First-principles data

ZnHg4S5 (No. 119), +0.5% axial strain in the [100] direction by vdW-DF-cx (remark: doubtful: the gap is so narrow that the bands may be crossed or inverted) => calculated band gap Eg 0.1 eV
BaSr3Te4 (Pm-3m) by PBEsol+D3 => calculated band gap Eg 1.8 eV
Ge3Si11 (No. 160), +2.4% axial strain in the [1-100] direction by SOGGA11-X => calculated band gap Eg 2.7 eV
InSb3Se3Te3 (No. 6) by HSE06 => calculated band gap Eg 0.5 eV
MgCdSSe (No. 160), +1.5% biaxial (0001) strain at constant perpendicular cell length by HSE06 => calculated band gap Eg 2.1 eV
As2Ga2AlSb5 (R3m) by HISS+SOC => calculated band gap Eg 0.0 eV
2H delafossite AlAuO2 by HSE06 => calculated band gap Eg 1.8 eV
BaHBrCl (No. 6), ε_biax = -0.5% in the (001) plane by sX-LDA => calculated band gap Eg 5.7 eV
AgCu2Pd3 (No. 164) by HISS => calculated band gap Eg 0.0 eV
ilmenite-type ZnSiO3 (R-3) by GW (G₀W₀@r2SCAN) => calculated band gap Eg 6.6 eV
LiRu2Si (Fm-3m) by HSE06 => calculated band gap Eg 0.0 eV
V3WN4 (No. 156) by AM05 => calculated band gap Eg 0.0 eV
Sn2CaK2S4 (No. 12), ε_biax = +2.4% in the (100) plane by r2SCAN0+SOC => calculated band gap Eg 2.3 eV
MgZr2C (R-3m) by HSE06 => calculated band gap Eg 0.0 eV
MgAu2SnSe3Te (Cm) by sX-LDA => calculated band gap Eg 0.2 eV
ScAsS2 (No. 15) by HSE06 => calculated band gap Eg 0.0 eV
SrAu2O4 (I41/a) by HISS+SOC => calculated band gap Eg 4.1 eV
YFe2Ga2C (P4/mmm) by HISS => calculated band gap Eg 0.0 eV
RbKAgP (P21/m) by DD-RSH-CAM => calculated band gap Eg 2.3 eV
Al2InP3 (No. 44), ε_biax = -1.2% in the (001) plane by M05 => calculated band gap Eg 3.2 eV
AuNi4 (No. 12), at the lattice parameters of Pt4Au by HSE06 => calculated band gap Eg 0.0 eV
CuMo (No. 59) by PBEsol+DMFT => calculated band gap Eg 0.0 eV
Ru5Ti3 (No. 187) by HSE06 => calculated band gap Eg 0.0 eV
BaSb2Al2O7 (No. 155), +2.4% axial strain in the [11-20] direction by HSE06 => calculated band gap Eg 4.5 eV
Rb2MgGeTe4 (I-42m) by HISS => calculated band gap Eg 1.9 eV
orthorhombic SiS2, -0.75% axial strain in the [010] direction by r2SCAN+D4 => calculated band gap Eg 3.2 eV
BiAsSeTe2 (No. 10) by r2SCAN0 => calculated band gap Eg 1.3 eV
Zn2CdSSe2 (No. 119) by PBEsol+D3 => calculated band gap Eg 1.3 eV
Ni5SiAs (No. 123) by PBEsol+DMFT => calculated band gap Eg 0.0 eV
B3N2P (No. 44), ε_biax = -1.5% in the (100) plane by PBEsol => calculated band gap Eg 0.6 eV
Ag2HgGeS3Te (Cm), +1.5% biaxial strain in the (001) plane by r2SCAN0 (remark: doubtful) => calculated band gap Eg 1.7 eV
ZnMg3Ba4Ge4 (No. 121) by r2SCAN => calculated band gap Eg 0.0 eV